GaInPAs in P-4m2, No. 115, ε_biax = -0.75% in the (001) plane by PBEsol => lattice strain perpendicular to the (001) planes 0.742 %